DFT results

| crystal | method | remark | result |
|---|---|---|---|
| a-GeSe (atomic ratio Ge:Se = 17:83) | r2SCAN+rVV10 | a learned potential made the glass; this method failed its lab check; its conductivities tend to be low | harmonic (Allen-Feldman) thermal conductivity at 600 K 0.126 W/m·K |
| a-SnGeSiTe (atomic ratio Sn:Ge:Si:Te = 12:29:9:50) | r2SCAN+rVV10 | a learned potential made the glass; this method failed its lab check; its conductivities tend to be low | harmonic (Allen-Feldman) thermal conductivity at 600 K 0.155 W/m·K |
| a-Zr<sub>16.3</sub>Si<sub>10.1</sub>Y<sub>8.3</sub>O<sub>65.3</sub> | r2SCAN+rVV10 | a learned potential made the glass; this method failed its lab check; its conductivities tend to be low | harmonic (Allen-Feldman) thermal conductivity at 600 K 0.996 W/m·K |
| a-SiO (atomic ratio Si:O = 91:9, mass density 2.122 g cm⁻³) | r2SCAN+rVV10 | a learned potential made the glass; this method failed its lab check; its conductivities tend to be low | harmonic (Allen-Feldman) thermal conductivity at 600 K 0.725 W/m·K |
| a-In<sub>24.4</sub>Si<sub>8</sub>Mg<sub>7.6</sub>O<sub>60.1</sub> | r2SCAN+rVV10 | a learned potential made the glass; this method failed its lab check; its conductivities tend to be low | harmonic (Allen-Feldman) thermal conductivity at 100 K 0.389 W/m·K; harmonic (Allen-Feldman) thermal conductivity at 150 K 0.516 W/m·K; harmonic (Allen-Feldman) thermal conductivity at 200 K 0.603 W/m·K; harmonic (Allen-Feldman) thermal conductivity at 250 K 0.663 W/m·K; harmonic (Allen-Feldman) thermal conductivity at 400 K 0.756 W/m·K; harmonic (Allen-Feldman) thermal conductivity at 500 K 0.784 W/m·K |
| a-Hf<sub>15.1</sub>Zr<sub>13.7</sub>Y<sub>5.5</sub>O<sub>65.8</sub> | r2SCAN+rVV10 | a learned potential made the glass; this method failed its lab check; its conductivities tend to be low | harmonic (Allen-Feldman) thermal conductivity at 600 K 1.06 W/m·K |
| amorphous Zr59Si41 oxide | r2SCAN+rVV10 | a learned potential made the glass; this method failed its lab check; its conductivities tend to be low | harmonic (Allen-Feldman) thermal conductivity at 600 K 0.960 W/m·K |
| a-GeAsSeS (atomic ratio Ge:As:Se:S = 31:22:21:26) | r2SCAN+rVV10 | a learned potential made the glass; this method failed its lab check; its conductivities tend to be low | harmonic (Allen-Feldman) thermal conductivity at 100 K 0.163 W/m·K; harmonic (Allen-Feldman) thermal conductivity at 150 K 0.176 W/m·K; harmonic (Allen-Feldman) thermal conductivity at 200 K 0.182 W/m·K; harmonic (Allen-Feldman) thermal conductivity at 250 K 0.186 W/m·K; harmonic (Allen-Feldman) thermal conductivity at 400 K 0.190 W/m·K; harmonic (Allen-Feldman) thermal conductivity at 500 K 0.190 W/m·K |
| a-GeAsS (atomic ratio Ge:As:S = 31:31:38) | r2SCAN+rVV10 | a learned potential made the glass; this method failed its lab check; its conductivities tend to be low | harmonic (Allen-Feldman) thermal conductivity at 100 K 0.183 W/m·K; harmonic (Allen-Feldman) thermal conductivity at 150 K 0.200 W/m·K; harmonic (Allen-Feldman) thermal conductivity at 200 K 0.208 W/m·K; harmonic (Allen-Feldman) thermal conductivity at 250 K 0.213 W/m·K; harmonic (Allen-Feldman) thermal conductivity at 400 K 0.218 W/m·K; harmonic (Allen-Feldman) thermal conductivity at 500 K 0.219 W/m·K |
| amorphous In50Sn28Al16Zn6 oxide | r2SCAN+rVV10 | a learned potential made the glass; this method failed its lab check; its conductivities tend to be low | harmonic (Allen-Feldman) thermal conductivity at 600 K 0.885 W/m·K |
| a-SiC:H (19 at.% Si, 70 at.% C and 11 at.% H, mass density 2.460 g cm⁻³) | r2SCAN+rVV10 | a learned potential made the glass; this method failed its lab check; its conductivities tend to be low | harmonic (Allen-Feldman) thermal conductivity at 600 K 1.51 W/m·K |
| a-SiBN:H (22 at.% Si, 27 at.% B, 27 at.% N and 24 at.% H, mass density 2.616 g cm⁻³) | r2SCAN+rVV10 | a learned potential made the glass; the glass is under strong stress; this method failed its lab check; its conductivities tend to be low | harmonic (Allen-Feldman) thermal conductivity at 100 K 0.417 W/m·K; harmonic (Allen-Feldman) thermal conductivity at 150 K 0.649 W/m·K; harmonic (Allen-Feldman) thermal conductivity at 200 K 0.827 W/m·K; harmonic (Allen-Feldman) thermal conductivity at 250 K 0.962 W/m·K; harmonic (Allen-Feldman) thermal conductivity at 400 K 1.21 W/m·K; harmonic (Allen-Feldman) thermal conductivity at 500 K 1.29 W/m·K |
| a-Hf<sub>18.7</sub>Zr<sub>13</sub>Ti<sub>1.7</sub>O<sub>66.7</sub> | r2SCAN+rVV10 | a learned potential made the glass; this method failed its lab check; its conductivities tend to be low | harmonic (Allen-Feldman) thermal conductivity at 100 K 0.424 W/m·K; harmonic (Allen-Feldman) thermal conductivity at 150 K 0.597 W/m·K; harmonic (Allen-Feldman) thermal conductivity at 200 K 0.728 W/m·K; harmonic (Allen-Feldman) thermal conductivity at 250 K 0.823 W/m·K; harmonic (Allen-Feldman) thermal conductivity at 400 K 0.975 W/m·K; harmonic (Allen-Feldman) thermal conductivity at 500 K 1.02 W/m·K |
| a-SiN<sub>1.333</sub> | r2SCAN+rVV10 | a learned potential made the glass; this method failed its lab check; its conductivities tend to be low | harmonic (Allen-Feldman) thermal conductivity at 100 K 0.519 W/m·K; harmonic (Allen-Feldman) thermal conductivity at 150 K 0.873 W/m·K; harmonic (Allen-Feldman) thermal conductivity at 200 K 1.16 W/m·K; harmonic (Allen-Feldman) thermal conductivity at 250 K 1.37 W/m·K; harmonic (Allen-Feldman) thermal conductivity at 400 K 1.75 W/m·K; harmonic (Allen-Feldman) thermal conductivity at 500 K 1.88 W/m·K |
| a-SnGeTeSe (atomic ratio Sn:Ge:Te:Se = 11:32:28:29) | r2SCAN+rVV10 | a learned potential made the glass; this method failed its lab check; its conductivities tend to be low | harmonic (Allen-Feldman) thermal conductivity at 100 K 0.148 W/m·K; harmonic (Allen-Feldman) thermal conductivity at 150 K 0.155 W/m·K; harmonic (Allen-Feldman) thermal conductivity at 200 K 0.158 W/m·K; harmonic (Allen-Feldman) thermal conductivity at 250 K 0.160 W/m·K; harmonic (Allen-Feldman) thermal conductivity at 400 K 0.161 W/m·K; harmonic (Allen-Feldman) thermal conductivity at 500 K 0.162 W/m·K |
| a-Al<sub>30</sub>Hf<sub>6.1</sub>Ta<sub>1.9</sub>O<sub>62</sub> | r2SCAN+rVV10 | a learned potential made the glass; this method failed its lab check; its conductivities tend to be low | harmonic (Allen-Feldman) thermal conductivity at 100 K 0.422 W/m·K; harmonic (Allen-Feldman) thermal conductivity at 150 K 0.675 W/m·K; harmonic (Allen-Feldman) thermal conductivity at 200 K 0.879 W/m·K; harmonic (Allen-Feldman) thermal conductivity at 250 K 1.03 W/m·K; harmonic (Allen-Feldman) thermal conductivity at 400 K 1.30 W/m·K; harmonic (Allen-Feldman) thermal conductivity at 500 K 1.38 W/m·K |
| a-SnGeSe (atomic ratio Sn:Ge:Se = 10:26:64) | r2SCAN+rVV10 | a learned potential made the glass; this method failed its lab check; its conductivities tend to be low | harmonic (Allen-Feldman) thermal conductivity at 600 K 0.154 W/m·K |
| a-AsSe (atomic ratio As:Se = 37:63) | r2SCAN+rVV10 | a learned potential made the glass; this method failed its lab check; its conductivities tend to be low | harmonic (Allen-Feldman) thermal conductivity at 100 K 0.132 W/m·K; harmonic (Allen-Feldman) thermal conductivity at 150 K 0.141 W/m·K; harmonic (Allen-Feldman) thermal conductivity at 200 K 0.145 W/m·K; harmonic (Allen-Feldman) thermal conductivity at 250 K 0.147 W/m·K; harmonic (Allen-Feldman) thermal conductivity at 400 K 0.150 W/m·K; harmonic (Allen-Feldman) thermal conductivity at 500 K 0.150 W/m·K |
| a-Al<sub>27.7</sub>Ba<sub>17.7</sub>O<sub>45.3</sub>N<sub>9.3</sub> | r2SCAN+rVV10 | a learned potential made the glass; this method failed its lab check; its conductivities tend to be low | harmonic (Allen-Feldman) thermal conductivity at 100 K 0.329 W/m·K; harmonic (Allen-Feldman) thermal conductivity at 150 K 0.458 W/m·K; harmonic (Allen-Feldman) thermal conductivity at 200 K 0.550 W/m·K; harmonic (Allen-Feldman) thermal conductivity at 250 K 0.615 W/m·K; harmonic (Allen-Feldman) thermal conductivity at 400 K 0.720 W/m·K; harmonic (Allen-Feldman) thermal conductivity at 500 K 0.753 W/m·K |
| a-In<sub>34.7</sub>Zn<sub>6.6</sub>O<sub>58.7</sub> | r2SCAN+rVV10 | a learned potential made the glass; this method failed its lab check; its conductivities tend to be low | harmonic (Allen-Feldman) thermal conductivity at 600 K 0.885 W/m·K |
| a-Hf<sub>31</sub>Ba<sub>3.4</sub>O<sub>65.5</sub> | r2SCAN+rVV10 | a learned potential made the glass; this method failed its lab check; its conductivities tend to be low | harmonic (Allen-Feldman) thermal conductivity at 600 K 0.900 W/m·K |
| a-InSbSe (atomic ratio In:Sb:Se = 15:5:80) | r2SCAN+rVV10 | a learned potential made the glass; this method failed its lab check; its conductivities tend to be low | harmonic (Allen-Feldman) thermal conductivity at 600 K 0.156 W/m·K |
| a-SiB<sub>1.294</sub>C<sub>0.647</sub> (mass density 2.098 g cm⁻³) | r2SCAN+rVV10 | a learned potential made the glass; the alloy has partly unmixed; this method failed its lab check; its conductivities tend to be low | harmonic (Allen-Feldman) thermal conductivity at 600 K 1.04 W/m·K |
| a-Ta<sub>21.7</sub>Si<sub>8</sub>O<sub>70.3</sub> | r2SCAN+rVV10 | a learned potential made the glass; this method failed its lab check; its conductivities tend to be low | harmonic (Allen-Feldman) thermal conductivity at 600 K 0.704 W/m·K |